Simulation summary

[GGA-PBEsol] single Nb adatom on a pseudomorphic Nb bilayer on the W(110) surface (remark: the same calculation in r2SCAN+rVV10 missed its lab check on metal adatoms; functionals disagree on its spin; the added element's arrangement is assumed): Ead, free-atom reference (negative for exothermic adsorption) = -5.644 eV
[GGA-PBEsol] a single Mo adatom on Ru(0001) with Al in a quarter of its top layer (remark: the same calculation in r2SCAN+rVV10 missed its lab check on metal adatoms; the added element's arrangement is assumed): Ead, free-atom reference (negative for exothermic adsorption) = -6.107 eV
[r2SCAN+rVV10] tantalum adatom on copper (110) (remark: this method missed its lab check on metal adatoms; the adatom is metastable, as it's lower once it enters or rearranges the surface): Ead, free-atom reference (negative for exothermic adsorption) = -5.263 eV
[HSE06+D3(BJ)//r2SCAN+rVV10] isolated Ni adatom on single-layer MoS₂ (remark: the same calculation in r2SCAN+rVV10 missed its lab check on metal adatoms; D3's coefficients switch near this geometry): Ead, free-atom reference (negative for exothermic adsorption) = -2.423 eV
[GGA-PBEsol] cobalt adatom on molybdenum (110) (remark: the same calculation in r2SCAN+rVV10 missed its lab check on metal adatoms; functionals disagree on its spin): Ead, free-atom reference (negative for exothermic adsorption) = -5.231 eV
[RPBE] isolated Cu atom adsorbed on Ir(111) covered by two pseudomorphic Ru overlayers (remark: the same calculation in r2SCAN+rVV10 missed its lab check on metal adatoms; the added element's arrangement is assumed): Ead, free-atom reference (negative for exothermic adsorption) = -2.686 eV
[GGA-PBEsol] a single Mo adatom on Ta(110) under 3% of biaxial tension (remark: the same calculation in r2SCAN+rVV10 missed its lab check on metal adatoms): Ead, free-atom reference (negative for exothermic adsorption) = -5.941 eV
[GGA-PBEsol] a single Mo adatom on two layers of pseudomorphic Cu on Rh(111) (remark: the same calculation in r2SCAN+rVV10 missed its lab check on metal adatoms; the adatom is metastable, as it's lower once it enters or rearranges the surface; functionals disagree on its spin; the added element's arrangement is assumed): Ead, free-atom reference (negative for exothermic adsorption) = -2.989 eV